rhombohedral PdNi (10-11) (space group R-3m, #166), 4.6 Å film by r²SCAN => total magnetic moment per atom 0.57 μB per atom
trigonal WMoN<sub>2</sub> (space group P3m1, #156) by SevenNet-0 (machine-learned potential) => arithmetic mean of the Voigt and Reuss shear moduli 32.01 GPa, Young's modulus (Voigt–Reuss–Hill average) 92.54 GPa, single-crystal elastic constant C11 333.6 GPa, single-crystal elastic constant C12 222.7 GPa, single-crystal elastic constant C13 225.6 GPa, single-crystal elastic constant C33 624.9 GPa
trigonal In<sub>2</sub>GaAl<sub>3</sub>N<sub>6</sub> (space group P3m1, #156) by HSEsol => calculated maximum gap around the Fermi energy 3.222 eV, calculated energy gap between occupied and unoccupied states 3.222 eV
monoclinic InGaSb<sub>2</sub> (010) (space group Cm, #8), 11.4 Å film by GGA-PBEsol (remark: doubtful) => DOS within ~0.2 eV of E<sub>F</sub> 0.434 states/eV per atom
HfZr2N3 (space group I4/mmm) by GGA-PBEsol => cell parameter a 3.207 Å, unit-cell parameter c 13.61 Å, mass per unit volume 9.562 g/cm^3, mean nearest-neighbour distance 2.239 Å, minimum nearest-neighbour distance 2.209 Å
cubic perovskite BaRuO<sub>3</sub>, lead atom occupying a barium lattice site, 1 in 7 by r²SCAN (remark: doubtful: it includes the strain energy of another functional's geometry) => substitution energy 4.54 eV
Al4As2PSb (space group Pm), neutral As vacancy (site 1 of 2), 32-atom cell, from the pure elements by MACE-MPA-0 (machine-learned potential) => E<sub>form</sub> 3.13 eV
cubic VNiSi (110) (space group F-43m, #216), 5.8 Å film by GGA-PBE => specific surface energy 1.96 J/m^2
trigonal GeSiCSn (space group P3m1, #156) by SevenNet-l3i5 (machine-learned potential) => V/N 18.8 Å³/atom
rhombohedral AgBiPI (space group R3m, #160) by MACE-MPA-0 (machine-learned potential) (remark: without LO-TO splitting) => top zone-centre optical mode 213 1/cm
Zn2PBr (space group R3m), sheet, 1 layer by r²SCAN (remark: doubtful) => electron affinity χ 3.70 eV
trigonal HgZnSeTe (space group P3m1, #156) by GGA-PBEsol (remark: without LO-TO splitting) => top zone-centre optical mode 175 1/cm